Simulation summary

amorphous In-Zn oxide (In:Zn = 1:1), O atom (neighbours Zn at 2.02 Å (which has 4 O), In at 2.18 Å (6 O), In at 2.19 Å (5 O), In at 2.23 Å (6 O); 2.67 Å from the defect) at interstitial H (charge -1; as H on metal; nearest metals Zn at 1.7 Å, Zn at 1.8 Å, In at 2.2 Å, Zn at 3.3 Å and Zn at 3.3 Å) / r²SCAN (remark: such values missed their lab check; a learned potential made the glass; usually not the lowest form at this charge; includes a lasting rearrangement of the glass) / C_Q(¹⁷O) 1.84 MHz / asymmetry η_Q of the quadrupole coupling tensor 0.65
SiICH2CHCH2/NiSi(010) (Ni/Si-terminated, axis convention b < a < c) / optB88-vdW//rev-vdW-DF2 (remark: the same calculation in rev-vdW-DF2 missed its lab check) / formation energy ΔE_f with respect to gaseous CH4, SiH4, HI and H2 -0.24 eV
amorphous InGaZnO4, Ga atom (with a share of the trapped electrons; neighbours O at 1.89, 1.96 and 1.96 Å; nearest metal Ga at 2.51 Å; 1.84 Å from the defect) at an O vacancy (charge 0; the missing O was bonded to 1 In and 2 Ga; nearest metals Ga at 1.6 Å, Ga at 1.8 Å, In at 2.3 Å, Zn at 2.9 Å and Zn at 3.0 Å) / r²SCAN (remark: such values missed their lab check; a learned potential made the glass) / ⁷¹Ga QCC (C_Q) -26.3 MHz / asymmetry η_Q of the quadrupole coupling tensor 0.47
surface reaction SiCl3OC(CH3)(CHC(CH3)(O))(ads) → acac(ads) + SiCl3(ads) on MnP-type RhSi(011) with Si termination (lattice parameters b < a < c), acac: acetylacetonate / harmonic transition-state theory on optB88-vdW//rev-vdW-DF2 (remark: the same calculation in rev-vdW-DF2 missed its lab check on barriers) / log10 of the reverse rate constant in s⁻¹ at 300 °C, per site at unit coverages -2.5 / log10 of the reactive uptake coefficient per gas-surface collision at T = 300 °C -0.7